According to r²SCAN molecular dynamics, the recoil ejection of F from the surface of AlN(0001) with 75% of a monolayer of F, counted per top Al atom (8.022 eV F recoil perpendicular to and away from the surface, outermost site, 1 F–Al surface bond, cell area 1.00 nm², 0 K, one run) (remark: the fragment may still share charge with the slab where its flight was stopped) has a greatest force pulling the F back of 3.80 eV/Å, a rise of the F at the greatest force of 0.54 Å, an angle of its flight from the normal (as the F comes clear) of 1 degrees, a kinetic energy of its lateral motion (as the F comes clear) of 0.00 eV, a kinetic energy of the slab (as the F comes clear) of 0.18 eV and a largest displacement in the slab (as the F comes clear) of 0.24 Å.
At the r²SCAN molecular dynamics level, the recoil ejection of F from the surface of rearranged form of fluorinated wurtzite ZnO(10-10), with F (kick along the outward normal to the F atom, which has 3 F-Zn bonds to the surface and lies 1.93 Å below the highest atom, 1.34 nm² cell at 0 K, one trajectory after a recoil of 7.238 eV) shows a greatest force pulling the F back of 2.74 eV/Å, a rise of the F at the greatest force of 1.34 Å, an angle of its flight from the normal (as the F comes clear) of 14 degrees, a kinetic energy of its lateral motion (as the F comes clear) of 0.05 eV, a kinetic energy of the slab (as the F comes clear) of 0.24 eV and a largest displacement in the slab (as the F comes clear) of 0.34 Å.